Simulation summary

LC-ωPBE-D3(BJ)/SMD//B3LYP-D4 gives Si-O hydrolysis of Si(OH)3-OAl(OH)2(H2O) (Al silicate cluster) aided by H3PO4(aq) (3 further explicit waters, etchant at 1 mol/L, associative path) (remark: this method missed its lab check; in ωB97M-V/SMD it lies below a neighboring minimum, so is no barrier from that side; includes the metal's uptake of water; the metal may hold too few waters; forms with a further bridge, which can be much lower, were left out) a Gibbs free energy change from the isolated reactants to the second transition state (hydrogen transfer) at 25 °C of 44.1 kJ/mol. harmonic transition-state theory on RPBE//rev-vdW-DF2 gives SiHCl3* → SiCl3* + H* on F-precovered, Si-terminated tetragonal MoSi2(112) (16.9 F/nm²) (1.24 nm² cell) (remark: the surface itself rearranges; the layer rearranges into a higher form than its reference, and a lower one may exist; may include a further rebuilding of the surface; further bonds break past the saddle) a log10 of the backward rate constant in site⁻¹ s⁻¹ at 300 °C and unit coverages of -7.7 and a log10 of the unblocked reaction probability per gas-surface encounter at 300 °C (no blocking by the layer) of -42.2. HSE06 gives Ti_Zr defect in a free-standing 1T-ZrSe2 monolayer (remark: such sites, shapes and spins missed their lab check) a total spin moment, charge state -1 of 1 Bohr magnetons, a shortest Ti–Se interatomic distance at charge -1 of 2.61 Å and a net Bader charge of Ti in the -1 charge state of 1.65 e. HSE06 gives H_i near the interface of Al0.25Ga0.75N grown pseudomorphically on GaN(0001) (5.0 Å into the Al0.25Ga0.75N from interface 1, the Ga face, (0001), of GaN against Al0.25Ga0.75N, bonded to 1 N at charge +1, bonded to 1 Al + 2 Ga at charge -1) (remark: one site in one model; this method missed its lab check) a thermodynamic charge transition level ε(+1/-1) referenced to the GaN valence band maximum of 2.77 eV, a distance below the GaN CBM of the Fermi level at which charge states +1 and -1 have equal formation energy of 0.44 eV, a thermodynamic charge transition level ε(+1/-1) referenced to the Al0.25Ga0.75N valence band maximum of 2.94 eV and a distance below the Al0.25Ga0.75N CBM of the Fermi level at which charge states +1 and -1 have equal formation energy of 0.77 eV. HSE06 ΔSCF on r2SCAN+rVV10 geometries predicts that a surface Si atom (bonded to O and 2 Si, and to Cl of the adsorbate; 1.5 Å below the adsorbate-free surface's top heavy atom) beside reacted Cl2 (split into 2 × Cl (on Si)) on OH- and H-passivated Si(100)-2×1 (one of each per dimer, OH lining one side of the row and H the other) (coverage 0.85 per nm²) (remark: other products may be lower) has a Si 2p3/2 binding energy (referenced to the vacuum level of the adsorbate-free surface, calibrated to one measured line) of 105.52 eV and a Si 2p3/2 chemical shift referenced to the substrate's own Si 2p3/2 line of 1.84 eV. ωB97M-V/SMD//B3LYP-D4 with no outer waters and a literature proton hydration energy predicts that the aqueous half-reaction [Fe(CN)(H2O)5]²⁺ + e⁻ ⇌ [Fe(CN)(H2O)5]⁺ (ligand, in any protonation state: cyanide) (remark: this method missed its lab check; the method's mean absolute error on like measurements is 0.49 V) has a standard electrode potential vs SHE of 1.78 V. ωB97M-V//ωB97X-D3(BJ) predicts that the gas-phase ion-pair formation e⁻ + ZnEt(OSiMe3) → ZnEt⁺ + OSiMe3⁻ + e⁻ (remark: not checked against measurements) has a thermochemical threshold at 0 K of 8.62 eV. r2SCAN on r2SCAN+rVV10 geometries gives intact adsorbed BCl3 on clean CoSi2(111) surface with Si–Co–Si trilayer termination (coverage 0.91 per nm²) (remark: at best metastable, as a reacted form is lower) a WF after adsorption of 4.84 eV.